* chalcopyrite copper aluminium disulphide: PBE+D3 C33 121 GPa, C44 48.8 GPa, C66 48.6 GPa
* LiN3 (C2/m): r2SCAN+D4 C33 157 GPa, C44 4.0 GPa, C66 23.3 GPa